PW6B95-D3(BJ)//ωB97X-D3(BJ) run on the reactant complex of the gas-phase reaction Si(OCH3)3(CH2CH2CH3) + cyclo[OSiH2OSiH2OSiH2OSiH2] → Si(OCH3)2(CH2CH2CH3)(OSiH2OSiH2OSiH2OSiH2OCH3), singlet; second reactant: a molecular model of a siloxane ring of four Si; surface modeled: silica (remark: not checked against measurements) finished: enthalpy at 298 K relative to the separated reactants = -49.5 kJ/mol
optB88-vdW//rev-vdW-DF2 run on the reaction SiH2CH3* → CH3* + SiH2* on Si-terminated Mo3Si(110) (remark: the same calculation in rev-vdW-DF2 missed its lab check) finished: activation barrier from the adsorbed reactant = 0.99 eV
PBE0-D3(BJ)//ωB97X-D3(BJ) run on Cl⁺ fragment ion production via e⁻ + MoOCl → MoO + Cl⁺ + 2e⁻ in the gas phase (remark: not checked against measurements) finished: thermochemical threshold energy at 0 K = 17.63 eV
HSE06 hybrid DFT run on diamond cubic silicon, Zr_{i} defect, charge 0, spin 1, about C3v symmetry, nucleus: Si with 4 Si at 2.33 to 2.49 Å and 1 Zr at 2.82 Å, 2.82 Å from the atom with the most spin, mean of 3 alike (remark: the ground state is unsure; not fully relaxed) finished: net spin on the atom (in its Voronoi cell) = 0.071 electrons, net p spin on the atom (in its PAW sphere) = 0.013 electrons, net d spin on the atom (in its PAW sphere) = 0.003 electrons
HSE06 (partly with r2SCAN force constants) + T-matrix and Boltzmann transport run on wurtzite gallium(III) nitride (P6_3mc), O_{i} defect, neutral, 1e20 defects/cm³, averaged over directions (remark: the same calculation in r2SCAN missed its lab check) finished: lattice thermal conductivity at 200 K = 122 W/(m K), lattice thermal conductivity at 400 K = 77.2 W/(m K), lattice thermal conductivity at 600 K = 57.7 W/(m K)
rev-vdW-DF2 run on breakdown of CCHCHCHC already adsorbed on ruthenium (0001) into CHCHC* and CHC* (remark: this method missed its lab check) finished: activation barrier from the adsorbed reactant = 1.70 eV
transition-state theory on rev-vdW-DF2//r2SCAN+rVV10 run on clean W(110), reaction MoCl5 → MoCl4* + Cl* at a full inhibitor layer of acetic acid (bound by AcOH → C2H3O2* + ½ H2; 7.4 per nm²), 1.48 nm² cell, gas at 10 Pa (remark: not checked against measurements; each molecule is taken to wait as the bound ion; from a constrained structure, not a true saddle; the adsorbed precursor is ionized, so this holds only at about one per cell; the inhibitors move aside, over an unknown barrier; with estimated vibrations) finished: log10 of the rate constant of the reaction from the adsorbed state in s⁻¹ (400 °C) = -20.3
DFT (PBEsol) run on the Σ11 (554)/(-1-18)[1-10] asymmetric tilt grain boundary in fcc Cu (remark: not checked against measurements; may depend on the cell's size) finished: work of separation = 2.98 J/m²
ωB97M-V/SMD//B3LYP-D4 run on aqueous-phase reaction Ge(SiH3)2(OH)-GeH3 + OH⁻ (Ge–Ge cleavage, SiGe cluster model), 3 further explicit waters, etchant at 1 mol/L, associative path (remark: this method missed its lab check; ωB97M-V's barriers for Ge and SiGe are far above those from measured etch rates) finished: Gibbs energy barrier at 25 °C (largest rise from the reactants or any minimum reached first) = 91.9 kJ/mol, log10 of the Eyring rate per bond in s⁻¹ (25 °C, 1 mol/L of etchant) = -3.3, log10 of the second-order Eyring rate constant per bond in L mol⁻¹ s⁻¹ (25 °C, dilute limit) = -3.3
DD-PBE0 on r2SCAN+rVV10 geometries run on perovskite CaTiO3 with 1 Y for Ti and 1 F for O in 8 formula units, lowest arrangement found, stress-free, space group P1 (remark: not checked against measurements) finished: calculated band gap = 4.23 eV
LAK run on LiRh2Ge (Fm-3m), r2SCAN structure finished: ballistic conductance per area (across the (001) plane) = 0.693 ×10¹⁵ S/m², ballistic conductance per area (across the (110) plane) = 0.672 ×10¹⁵ S/m², ballistic conductance per area (across the (111) plane) = 0.680 ×10¹⁵ S/m²
PBE0-D3(BJ) on r2SCAN+rVV10 geometries run on amorphous SiO2 with one OH group per six Si atoms (Si36O75H6 model), reaction Si-OH + HCl → Si-Cl + H2O of one molecule with one Si-OH bond, mean over 3 typical bonds (remark: barely checked against measurements; the glass is a bond-switching model; probably about 0.2 eV too low, to judge by coupled cluster on molecules) finished: transition-state energy (relative to the free gas and the empty glass) = 0.98 eV, activation barrier (from the molecule's lowest state beside the bond) = 1.30 eV
transition-state theory on r2SCAN+rVV10 (no better than guessing on published processes) run on clean TiN(100) versus amorphous SiO2 with a surface OH density of 4.1 per nm², initial uptake of bis(ethylbenzene)molybdenum after the inhibitor trimethoxy(propyl)silane (100 Pa; a full layer wherever it stays), precursor at 10 Pa (remark: this method missed its lab check on sticking probabilities; first steps on ideal surfaces, not a film's selectivity; one patch of a glass that a learned potential made; the limits are for a further step that takes 1 s or no time; the slab has a lower form; this approach missed its lab check on selectivity; uptake on SiO2 is rough; uptake on TiN(100) may be too high) finished: lower limit of log10 of the uptake rate on TiN(100) over that on SiO2 (150 °C) = -14.0, lower limit of log10 of the uptake rate on TiN(100) over that on SiO2 (250 °C) = 1.5, lower limit of log10 of the uptake rate on TiN(100) over that on SiO2 (350 °C) = 1.3, upper limit of log10 of the uptake rate on TiN(100) over that on SiO2 (150 °C) = -12.5, upper limit of log10 of the uptake rate on TiN(100) over that on SiO2 (250 °C) = 5.4, upper limit of log10 of the uptake rate on TiN(100) over that on SiO2 (350 °C) = 6.7
HSE06+rVV10 on r2SCAN+rVV10 geometries run on single Sb atom on freestanding monolayer 1H-WSe2 with an O_Se substitutional defect in the upper face (remark: not checked against measurements; assumes that the spin changes freely) finished: barrier to pass through the sheet from where it lands (from above) = 4.91 eV, barrier to pass through the sheet from where it lands (from below) = 4.75 eV
r2SCAN+rVV10 run on hydroxyl-covered β-Ga2O3(010) (5.8 bridging and 5.8 terminal OH/nm²) after OH-to-Cl ligand exchange at 5.8 sites/nm², 1.37 nm² cell finished: mean Bader charge before the modification (surface Ga bonded to 1 Cl of the added atoms) = 1.97 e, mean Bader charge after the modification (surface Ga bonded to 1 Cl of the added atoms) = 1.91 e, mean length of the intact back bonds to O before the modification (surface Ga bonded to 1 Cl of the added atoms) = 1.898 Å, mean length of the intact back bonds to O after the modification (surface Ga bonded to 1 Cl of the added atoms) = 1.886 Å
r2SCAN meta-GGA run on nickel monoaluminide (NiAl) (Pm-3m), freestanding (110) thin film (t = 0.4 nm), 2 atomic layers (remark: not checked against measurements) finished: excess energy over the bulk crystal (0 K) = 0.669 eV/atom, excess energy per nominal surface area (0 K) = 1.85 J/m²